Calculated properties

With HSE, we obtain for a Ge vacancy near the interface of SiO2 on Si0.75Ge0.25(001) strained to Si (0.5 Å into the Si0.75Ge0.25 from interface 1, at a site bonded to 1 Ge + 3 Si) (remark: one site in one model; one charge is only metastable; includes a wider rearrangement of the stack; a lower state of another sort isn't counted; this method missed its lab check) a transition level above valence band of Si0.75Ge0.25 (0/-2) of 1.57 eV, a transition level below conduction band of Si0.75Ge0.25 (0/-2) of -0.65 eV, a transition level above valence band of amorphous SiO2 (0/-2) of 5.31 eV, a transition level below conduction band of amorphous SiO2 (0/-2) of 2.16 eV, a transition level above valence band of Si0.75Ge0.25 (-1/-2) of 1.53 eV and a transition level below conduction band of Si0.75Ge0.25 (-1/-2) of -0.61 eV. With scalar-relativistic LDA, we obtain for a neutral I atom interacting with a neutral Re atom in vacuum (lowest electronic state found, head-on collision, by centre-of-mass energy) (remark: not checked against measurements; lacks spin-orbit coupling, which matters here) a distance of closest approach (at 1 eV) of 1.967 Å, a distance of closest approach (at 3 eV) of 1.897 Å, a distance of closest approach (at 10 eV) of 1.747 Å, a distance of closest approach (at 30 eV) of 1.538 Å and a distance of closest approach (at 100 eV) of 1.265 Å. With r2SCAN+rVV10, we obtain for the etch step (*Ge)SiF3 + HF(g) → *GeH + SiF4(g) (HF breaking the last Si-Ge back bond; once the site has reacted with 2 F2) on Si₀.₅Ge₀.₅(100)-(2×1), with one F on each dimer atom (at a site where one Si atom starts bonded to F at 1.56, F at 1.59, F at 1.59, Ge at 2.36 Å, 1.22 nm² cell) (remark: one random arrangement of the alloy; other bonds change too) a zero-point correction to the reaction energy (from the separated reactants to the separated products) of 0.01 eV. Calculations on Al at a substitutional site neighboring S at a substitutional site in diamond cubic Si (charge 0, spin 1/2, about Cs symmetry, nucleus: Si with 3 Si at 2.32 Å, with the most spin) with r2SCAN on HSE06 geometries (remark: the isotropic part lacks core polarization) yield an isotropic ²⁹Si hyperfine coupling a of -167 MHz and an axial ²⁹Si hyperfine coupling b (A∥ = a + 2b) of -40.8 MHz.